Simulation summary

With PBE, we obtain for the (11-20) surface plane of hexagonal Au2AgPd [P-6m2, #187] (slab thickness = 4.3 Å) a density of states N(E) averaged over approximately EF ± 0.2 eV of 0.653 states/eV per atom.
With r2SCAN, we obtain for the (11-20) surface plane of hexagonal WMoC2 [P-6m2, #187] (slab thickness = 4.3 Å) a density of states N(E) averaged over approximately EF ± 0.2 eV of 0.614 states/eV per atom.
With LDA, we obtain for the (111) surface plane of cubic Sc3In (slab thickness = 10.3 Å) a density of states N(E) averaged over approximately EF ± 0.2 eV of 1.801 states/eV per atom.
Calculations on the (001) surface plane of Pt2Mo-type VNi2 (slab thickness = 11.1 Å) with PBEsol yield a density of states N(E) averaged over approximately EF ± 0.2 eV of 1.156 states/eV per atom.
Calculations on the (100) surface of IrCo2 [Immm] (6.4 Å film) with PW91 (remark: doubtful) yield a density of states N(E) averaged over approximately EF ± 0.2 eV of 2.090 states/eV per atom.
Calculations on the (001) surface plane of cubic copper [Fm-3m, #225] (slab thickness = 5.5 Å) with PBEsol yield a density of states N(E) averaged over approximately EF ± 0.2 eV of 0.331 states/eV per atom.
Calculations on a (110) film of BeFeNiSi (about 8 Å thick, with Mg for the outermost Be) with PBE yield a density of states N(E) averaged over approximately EF ± 0.2 eV of 0.585 states/eV per atom and a degree of spin polarisation around EF of -40.86 %.
Calculations on the (100) surface plane of tetragonal YRu2Si2 [I4/mmm, #139] (slab thickness = 6.2 Å) with r2SCAN yield a density of states N(E) averaged over approximately EF ± 0.2 eV of 0.618 states/eV per atom.